DFT-r2SCAN run on Al3Sb2Se in Immm, on the lattice of Sc3Sb2Se finished: mean nearest-neighbor separation = 2.827 Å, avg. NN distance at the Al site (6 neighbors) = 2.876 Å
DFT-HSE06 run on In4Al2P3Sb2As in R3, -2.25% biaxial strain in the (10-10) plane, other dimensions held finished: mean nearest-neighbor separation = 2.507 Å, min. Sb–1NN distance = 2.605 Å, largest Sb–ligand distance in the first coordination shell = 2.722 Å
DFT-r2SCAN run on Ti3Co4 in I4/mmm (remark: doubtful: two programs disagree under PBEsol) finished: mean nearest-neighbor separation = 2.536 Å, c = 20.63 Å
DFT-r2SCAN run on ordered W0.5Mo0.5Pd2 in P4/mmm, +4.5% shear strain between [001] and [110] finished: mean nearest-neighbor separation = 2.701 Å, min. Mo–1NN distance = 2.699 Å, largest Mo–ligand distance in the first coordination shell = 2.783 Å
DFT-PBEsol run on Ta-Ag compound TaAg8 in I4/mmm, +1.6% biaxial strain in the (001) plane, other dimensions held finished: mean nearest-neighbor separation = 2.849 Å, min. Ag–1NN distance = 2.841 Å, largest Ag–ligand distance in the first coordination shell = 3.024 Å
DFT-r2SCAN run on Nb-Al-W compound Nb2AlW12 in I4/m, +4.5% shear strain between [110] and [001] finished: mean nearest-neighbor separation = 2.687 Å, min. Nb–1NN distance = 2.707 Å, largest Nb–ligand distance in the first coordination shell = 3.233 Å
DFT-r2SCAN run on Ca-Y-Ag-Ga compound CaYAg2Ga4 in Amm2, -4.5% uniaxial strain along [100], other dimensions held finished: mean nearest-neighbor separation = 2.671 Å, min. Y–1NN distance = 2.978 Å, largest Y–ligand distance in the first coordination shell = 3.737 Å
DFT-PBEsol run on Li3NbO4 (lithium niobium oxide) in I-42m, on the lattice of Li3VO4 finished: mean nearest-neighbor separation = 1.871 Å, avg. NN distance at the Nb site (4 neighbors) = 1.844 Å
DFT-r2SCAN run on BaRuPF in P4/nmm, +2% uniaxial strain along [100], other dimensions held finished: mean nearest-neighbor separation = 2.476 Å, min. F–1NN distance = 2.620 Å, largest F–ligand distance in the first coordination shell = 2.916 Å
DFT-r2SCAN run on Cu2CdSnSe4 (copper cadmium tin selenide) in Pmm2, +3% shear strain between [001] and [010] finished: mean nearest-neighbor separation = 2.453 Å, min. Se–1NN distance = 2.390 Å, largest Se–ligand distance in the first coordination shell = 2.722 Å
DFT-r2SCAN run on Cd2Pb3Sn3S8 (cadmium lead tin sulfide) in Pmm2, +1.5% uniaxial strain along [100], other dimensions held finished: mean nearest-neighbor separation = 2.818 Å, min. Sn–1NN distance = 2.778 Å, largest Sn–ligand distance in the first coordination shell = 3.227 Å
DFT-PBEsol run on MgIrLi2 in F-43m (remark: doubtful) finished: mean nearest-neighbor separation = 2.667 Å